C on Si's site near the interface of SiO2 on the polar faces of 4H-SiC (model 3) (3.2 Å into the 4H-SiC from interface 1, the Si face, (0001), of 4H-SiC against SiO2, at a site bonded to 4 C) was studied in r2SCAN meta-GGA (remark: one site in one model; the same calculation in HSE06 missed its lab check), where its position of the 0/-1 charge transition level relative to the valence-band maximum of 4H-SiC equals 2.33 eV.